Formula & Space group & System & Theory & Magnetic moment per atom [μ_B/atom] \\
\hline
Co2Ag3Al3 & P4/mmm & at 10 GPa & HSEsol & 0.3 \\
Fe$_{3}$CoPd$_{2}$Ni$_{6}$ & #99 & +1.5% biaxial strain in the (110) plane, other dimensions held & GGA-PBEsol & 1.2 \\
MgCrRh2 & P4/mmm & - & WC & 0.6 \\
InFeGaF6 & C2 & - & HSE & 0.4 \\
MnZn$_{6}$Ga$_{6}$ & #12 & - & r²SCAN & 0.2 \\
RbTiBr3 & P63/mmc & -0.8% biaxial strain in the (11-20) plane & GGA-PBEsol & 0.3 \\
Hf$_{3}$FeIr$_{2}$ & #123 & - & PBEsol+SOC & 0.1 \\
Fe$_{5}$RhPt$_{2}$ & #139 & -1% biaxial strain in the (001) plane & r²SCAN & 2.0 \\
Rb2MnBr4 & Fmmm & - & r²SCAN & 0.0 \\
TiV$_{3}$In$_{2}$Si$_{2}$ & #156 & - & r²SCAN & 0.2 \\
Sr2LaFe3O9 & P-3m1 & -1% biaxial strain in the (0001) plane & r²SCAN & 0.8 \\
Sc3FeIn & Pm-3m & on the lattice of La3FeIn & GGA-PBEsol & 0.0 \\
ScBi$_{3}$V$_{2}$O$_{9}$ & #12 & - & HSE & 0.1 \\
CrRh2S4 & Fd-3m & - & GGA-PBEsol & 0.0 \\
AuCrTe$_{2}$ & #8 & on the lattice of AgCrTe2 & HSE & 0.0 \\
BiCr$_{7}$O$_{12}$ & #12 & - & r²SCAN & 1.1 \\